Computed values

TiRhPdCu [Pmmm, no. 47], Zr_Ti, 1 in 8 by r²SCAN => density of states N(E) averaged over approximately EF ± 0.4 eV 0.372 states/eV per atom
CaNi4O8 [R-3m, no. 166] by MN15-L => density of states N(E) averaged over approximately EF ± 0.4 eV 0.322 states/eV per atom, spin polarization near the Fermi level -38.90 %, maximum spin magnetic moment on a single atom 1.859 Bohr magnetons
WTi8CrC10 [C2/m, no. 12] by r²SCAN => density of states N(E) averaged over approximately EF ± 0.4 eV 0.221 states/eV per atom, spin polarization near the Fermi level 9.72 %, maximum spin magnetic moment on a single atom 2.140 Bohr magnetons
IrRhNi2 [I-4m2, no. 119] by r2SCAN+SOC => density of states N(E) averaged over approximately EF ± 0.4 eV 1.260 states/eV per atom
Mo3Al2C [P4132], Zr substituting for Mo, 1 in 12 by r²SCAN => density of states N(E) averaged over approximately EF ± 0.4 eV 0.558 states/eV per atom
TiWN2 [P3m1], neutral W vacancy (site 1 of 2), 32-atom cell by r²SCAN => density of states N(E) averaged over approximately EF ± 0.4 eV 0.482 states/eV per atom
Pd3Ni3GeSi5 [P4mm] by GGA-PBEsol => density of states N(E) averaged over approximately EF ± 0.4 eV 0.307 states/eV per atom
ScAgCuAl [F-43m, no. 216] by MS-B86bl => density of states N(E) averaged over approximately EF ± 0.4 eV 0.397 states/eV per atom
Pt2AuZn6 [C2/m, no. 12], Ag_Zn (next to 3 Au, 4 Pt and 5 Zn), 1 in 24 by r²SCAN => density of states N(E) averaged over approximately EF ± 0.4 eV 0.256 states/eV per atom
ScPt5Pd2 [I4/mmm, no. 139] by GGA-PBEsol (remark: doubtful: it relaxed to a cell whose proportions differ from the given one's by over 8%) => density of states N(E) averaged over approximately EF ± 0.4 eV 0.895 states/eV per atom
Ta3CrSe8 [P-6m2, no. 187], neutral Vac_Se (site 4 of 4), 36-atom cell by r2SCAN+rVV10 (remark: not the ground state) => density of states N(E) averaged over approximately EF ± 0.4 eV 0.412 states/eV per atom, spin polarization near the Fermi level 11.04 %, net magnetic moment of the simulation cell (spin only) 11.12 Bohr magnetons, maximum spin magnetic moment on a single atom 2.841 Bohr magnetons
YCu2Zn [Pnma, no. 62] by r²SCAN => density of states N(E) averaged over approximately EF ± 0.4 eV 0.477 states/eV per atom
Ni8Cu3 [C2/m, no. 12], neutral Cu_Ni (next to 2 Cu and 10 Ni), 33-atom cell by r²SCAN => density of states N(E) averaged over approximately EF ± 0.4 eV 1.058 states/eV per atom, spin polarization near the Fermi level -67.96 %, net magnetic moment of the simulation cell (spin only) 14.06 Bohr magnetons, maximum spin magnetic moment on a single atom 0.780 Bohr magnetons
BaNi3Zn2 [P6/mmm], neutral Ba vacancy, 36-atom cell by r2SCAN+rVV10 => density of states N(E) averaged over approximately EF ± 0.4 eV 0.536 states/eV per atom
L12 Au3Cu, Hf_Au, 8.33% Hf by r2SCAN+D3(BJ)-ATM => density of states N(E) averaged over approximately EF ± 0.4 eV 0.373 states/eV per atom
PdNb2S4Se2 [C2/m, no. 12], Ga_Pd, 1 in 5 by TM => density of states N(E) averaged over approximately EF ± 0.4 eV 0.165 states/eV per atom
Sc2Zr3Zn2 [R3m], Au substituting for Zn (next to 4 Sc, 3 Zn and 4 Zr), 1 in 8 by GGA-PBEsol (remark: doubtful: the average over energy may be far from the value at the Fermi level itself, and can even change the other way) => density of states N(E) averaged over approximately EF ± 0.4 eV 0.775 states/eV per atom
ordered PtS0.8Se0.6Te0.6 [P1, no. 1], neutral Vac_Se (site 1 of 3), 30-atom cell by r2SCAN+D3(BJ) => density of states N(E) averaged over approximately EF ± 0.4 eV 0.260 states/eV per atom
LaCu4P3 [P4/mmm, no. 123], As_P (4-fold site), 1 in 12 by r²SCAN => density of states N(E) averaged over approximately EF ± 0.4 eV 0.345 states/eV per atom
Y4Au3Zn [Pmm2, no. 25], neutral Vac_Au (site 2 of 3), 32-atom cell by r²SCAN => density of states N(E) averaged over approximately EF ± 0.4 eV 0.782 states/eV per atom
Zr2TiIr2RhIn3 [Amm2, no. 38] by GGA-PBEsol (remark: doubtful: the average over energy may be far from the value at the Fermi level itself, and can even change the other way) => density of states N(E) averaged over approximately EF ± 0.4 eV 0.554 states/eV per atom
TiAgZn6 [P4/mmm, no. 123], Zr_Ti, 1 in 4 by HSEsol => density of states N(E) averaged over approximately EF ± 0.4 eV 0.268 states/eV per atom
Ba5CaMg4 [P4/mmm], In substituting for Mg (site 2 of 2), 1 in 16 by HSE => density of states N(E) averaged over approximately EF ± 0.4 eV 0.830 states/eV per atom
Rh3Ge2 [P-3m1, no. 164], neutral H_i, 30-atom cell by SG4 => density of states N(E) averaged over approximately EF ± 0.4 eV 0.275 states/eV per atom
Ca2AgZn4Ge3 [P-4m2, no. 115], neutral Vac_Ge (5-fold site), 30-atom cell by HSE => density of states N(E) averaged over approximately EF ± 0.4 eV 0.202 states/eV per atom
ordered Mg0.875Zn0.125 [P-6m2, no. 187], neutral Mg_Zn, 48-atom cell by HSE (remark: doubtful) => density of states N(E) averaged over approximately EF ± 0.4 eV 0.284 states/eV per atom
Hf5MoN6 [P-6m2] by r2SCAN+SOC => density of states N(E) averaged over approximately EF ± 0.4 eV 0.380 states/eV per atom
Ce2YCd9 [Immm, no. 71] by SCAN+rVV10 => density of states N(E) averaged over approximately EF ± 0.4 eV 0.590 states/eV per atom, spin polarization near the Fermi level 45.09 %, maximum spin magnetic moment on a single atom 0.999 Bohr magnetons
ordered Ta0.5Nb0.5Mo2P3 [P-6m2, no. 187] by SOGGA => density of states N(E) averaged over approximately EF ± 0.4 eV 0.435 states/eV per atom
Sc4Pd2AgIn [C2/m, no. 12] by HSE => density of states N(E) averaged over approximately EF ± 0.4 eV 0.483 states/eV per atom
Ba2Au [I4/mmm], neutral Au vacancy, 27-atom cell by r²SCAN => density of states N(E) averaged over approximately EF ± 0.4 eV 0.942 states/eV per atom
YPd4Ga8 [C2/m, no. 12], neutral Vac_Pd, 26-atom cell by HSE12s => density of states N(E) averaged over approximately EF ± 0.4 eV 0.269 states/eV per atom